{"compound": "YMgPtCu", "space_group": "F-43m", "method": "DFT (r2SCAN)", "plasma frequency ωp [eV]": 6.26, "root mean square (RMS) electron velocity on the Fermi surface [×10⁵ m/s]": 6.94, "ρλ [×10⁻¹⁶ Ω m²]": 9.17}
{"compound": "LaSc2Ag2In2", "space_group": "R-3m", "method": "DFT (r2SCAN)", "plasma frequency ωp [eV]": 1.90, "root mean square (RMS) electron velocity on the Fermi surface [×10⁵ m/s]": 2.29, "ρλ [×10⁻¹⁶ Ω m²]": 34.2, "smallest principal plasma frequency [eV]": 1.81, "largest principal plasma frequency [eV]": 1.94, "ρλ along the most favorable axis [×10⁻¹⁶ Ω m²]": 31.5}
{"compound": "Pd15AuIn4", "space_group": "P4/mmm", "method": "DFT (r2SCAN)", "plasma frequency ωp [eV]": 4.09, "root mean square (RMS) electron velocity on the Fermi surface [×10⁵ m/s]": 3.87, "ρλ [×10⁻¹⁶ Ω m²]": 14.0, "smallest principal plasma frequency [eV]": 3.58, "largest principal plasma frequency [eV]": 4.32, "ρλ along the most favorable axis [×10⁻¹⁶ Ω m²]": 12.5}
{"compound": "Nb3V", "space_group": "Cmcm", "method": "DFT (r2SCAN)", "plasma frequency ωp [eV]": 4.72, "root mean square (RMS) electron velocity on the Fermi surface [×10⁵ m/s]": 3.68, "ρλ [×10⁻¹⁶ Ω m²]": 8.89, "smallest principal plasma frequency [eV]": 3.91, "largest principal plasma frequency [eV]": 5.78, "ρλ along the most favorable axis [×10⁻¹⁶ Ω m²]": 5.73}